Compound & Symmetry & System & Theory & Remark & Formation energy [eV/atom] & measured \\
\hline
alpha-tin(II) oxide & P4/nmm & two-dimensional structure, 1 layer thick & SevenNet-0 (machine-learned potential) & doubtful: it includes the strain energy of another functional's geometry & -1.3 & - \\
Bi3Sb3Se2STe6 & Cm & - & r2SCAN+D4 & doubtful: it includes the strain energy of another functional's geometry & -0.3 & - \\
AgMg2GaSe2S2 & Pmn21 & - & r2SCAN meta-GGA & - & -1.1 & - \\
Y2Lu2S3O3 & C2 & - & r2SCAN meta-GGA & - & -3.0 & - \\
Fe4MnPdPt2Ni8 & Fmm2 & - & DFT-LDA & doubtful: it includes the strain energy of another functional's geometry & 0.0 & - \\
brookite titanium(IV) oxide & Pbca & - & DFT-LDA & - & -3.4 & formation enthalpy = -941.8 kJ/mol (brookite, 298 K) \\
Al3As2P & Cc & - & WC & doubtful: it includes the strain energy of another functional's geometry & -0.5 & - \\
Bi2CdS4 & I-42d & - & PET-OMAD-S (machine-learned potential) & - & -0.4 & - \\
TaTi2Ge2Si4 & P2 & - & WC & doubtful: it includes the strain energy of another functional's geometry & -0.5 & - \\
LiO4Cl & Cmcm & - & SevenNet-0 (machine-learned potential) & - & -0.6 & LiO4Cl (Pnma): formation enthalpy = -380.7 kJ/mol (298 K) \\
SnGe4Si & P3m1 & - & PET-OMat-S+D3(BJ) (machine-learned potential) & - & 0.1 & - \\
Ni2GaBi & Pmn21 & - & DFT-LDA & doubtful: it includes the strain energy of another functional's geometry & -0.1 & - \\
zinc metasilicate & Ibam & - & MACE-MPA-0 (machine-learned potential) & - & -2.4 & ZnSiO3 (phase not stated): formation enthalpy = -1260 kJ/mol (298 K) \\
K2Au3 & Immm & - & DFT (PBEsol) & - & -0.3 & - \\
MnBi2Te4 & R-3m & - & SCAN & doubtful: it includes the strain energy of another functional's geometry & -0.2 & - \\
cubic tantalum(IV) carbide & - & - & MACE-MPA-0 (machine-learned potential) & - & -0.6 & formation enthalpy = -34 kcal/mol, or -0.737 eV/atom (cubic face-centered) \\
AuPdSn2 & P-3m1 & - & PET-OMat-S (machine-learned potential) & - & -0.4 & - \\
MgFeF4 & Cmmm & - & DFT-LDA & doubtful: it includes the strain energy of another functional's geometry & -2.8 & - \\
BaCaTa2O6 & Fm-3m & - & DFT (PBE) & doubtful: it includes the strain energy of another functional's geometry & -2.8 & - \\
RhCoNiAl3 & Immm & - & r2SCAN meta-GGA & doubtful: it includes the strain energy of another functional's geometry & -0.8 & - \\
tetragonal hafnium(IV) oxide & - & - & MS2 & doubtful: it includes the strain energy of another functional's geometry & -3.5 & HfO2 (monoclinic, P21/c): formation enthalpy = -1144.7 kJ/mol (298 K) \\
LuSc5Ta2O14 & C2 & - & WC & doubtful: it includes the strain energy of another functional's geometry & -3.6 & - \\
Sc2SeTe2 & R-3m & - & PBE+D2 & doubtful: it includes the strain energy of another functional's geometry & -1.3 & - \\
Al3PAsSb & P3m1 & - & rSCAN & doubtful: it includes the strain energy of another functional's geometry & -0.5 & - \\